formula & space group & system & method & result \\
\hline
rock-salt AgCl & Fm-3m & neutral Ag vacancy, 32-atom cell, Cl-rich & SevenNet-0 (machine-learned potential) & formation energy -1.16 eV \\
PtTe & R-3m & sheet, 3 layers & DFT-LDA & work function 4.77 eV \\
V3Al3BiSb2 & No. 5 & - & PET-OMat-S (machine-learned potential) & formation energy 0.05 eV/atom \\
PtNiSi2(010) surface & No. 26 & 17.6 Å thin film & DFT (PBE) & surface energy 1.97 J/m2 \\